Calculations on the initial uptake of trichloro(cyclopentadienyl)hafnium after the inhibitor aniline (100 Pa; a full layer wherever it stays) on clean W(110) surface versus an a-SiO2 surface with 4.1 OH groups per nm² (precursor at 10 Pa) with transition-state theory on rev-vdW-DF2//r²SCAN+rVV10 (no better than guessing on published processes) (remark: this method missed its lab check on sticking probabilities; first steps on ideal surfaces, not a film's selectivity; one patch of a glass that a learned potential made; the limits are for a further step that takes 1 s or no time; the slab has a lower form; this approach missed its lab check on selectivity; uptake on SiO2 may be too low; uptake on W(110) may be too high) yield a lower limit of log10 of the uptake-rate ratio W(110)/SiO2 at 150 °C of 0.3, a lower limit of log10 of the uptake-rate ratio W(110)/SiO2 at 250 °C of 0.4, a lower limit of log10 of the uptake-rate ratio W(110)/SiO2 at 350 °C of 0.5, an upper limit of log10(R_W(110)/R_SiO2) for uptake at 150 °C of 2.3, an upper limit of log10(R_W(110)/R_SiO2) for uptake at 250 °C of 3.0 and an upper limit of log10(R_W(110)/R_SiO2) for uptake at 350 °C of 3.4.